{"compound": "zircon-type HfSiO₄", "system": "Vac_O–Hᵢ pair, charge +1, Cs symmetry", "method": "PBEsol at r²SCAN's lattice", "remark": "the H fills the vacancy", "H-Si bond distance at the defect site [Å]": 1.543}
{"compound": "zinc-blende SiGe", "space_group": "F-43m", "system": "interstitial H, an ordered alloy, charge -1, C3v symmetry", "method": "r²SCAN", "bond length r(H–Si) at the defect centre (64-site cell, one-point Brillouin-zone sampling) [Å]": 1.588, "net μ_spin [μB]": 0}
{"compound": "diamond cubic Si", "system": "Bi_Si–Hᵢ pair, charge 0, C3v symmetry", "method": "PBEsol at r²SCAN's lattice", "bond length r(H–Si) at the defect centre (64-site cell, one-point Brillouin-zone sampling) [Å]": 1.573}
{"compound": "4H-SiC", "system": "O_C–Hᵢ pair, 4H polytype, charge +1, C1 symmetry", "method": "r²SCAN", "remark": "the structure may be metastable in r2SCAN", "shortest H–Si bond length at the defect [Å]": 1.492, "mean O–Si distance (defect O to 2 Si neighbours) [Å]": 1.765, "net μ_spin [μB]": 0}
{"compound": "β-Si₃N₄", "space_group": "No. 176", "system": "Vac_N–Hᵢ pair, charge -3, Cs symmetry", "method": "HSE06 at r²SCAN's lattice", "H-Si bond distance at the defect site [Å]": 1.566}
{"compound": "sinoite (Si₂N₂O)", "system": "Hᵢ, charge -1, C1 symmetry", "method": "HSE06 at r²SCAN's lattice", "H-Si bond distance at the defect site [Å]": 1.524}
{"compound": "alpha-quartz SiO₂", "system": "Hf_Si–Hᵢ pair, charge -1, C1 symmetry", "method": "PBEsol at r²SCAN's lattice", "bond length r(H–Si) at the defect centre (72-site cell, one-point Brillouin-zone sampling) [Å]": 1.719}